Computed values

Within r2SCAN+U, Na2VF6 in No. 12 is found to have a formation energy of -3.08 eV per atom.